At the r2SCAN+rVV10 level, PbKO$_2$ [R$\bar{3}$m, No. 166] shows a formation energy of -1.29 eV/atom.
At the DFT-r2SCAN level, Be$_2$Hf [P6$_3$/mmc, No. 194] shows a formation energy of -0.10 eV/atom.
According to DFT-r2SCAN, Mn$_5$Th [Amm2, No. 38] has a formation energy of -0.02 eV/atom.
According to r2SCAN+D4, C$_3$S$_2$Cl$_4$ [P$\bar{1}$, No. 2] has a formation energy of -0.05 eV/atom.
At the HSEsol level, Zn$_2$SiTe$_4$ [I$\bar{4}$, No. 82] shows a formation energy of -0.36 eV/atom.
According to r2SCAN+rVV10, BaPdF4 [Cmc21] has a formation energy of -2.83 eV/atom.
According to r2SCAN+rVV10, KNiO2 [P2/m] has a formation energy of -1.24 eV/atom.
According to r2SCAN+U, CrZn$_2$O$_4$ [I$\bar{4}$2d, No. 122] has a formation energy of -1.77 eV/atom.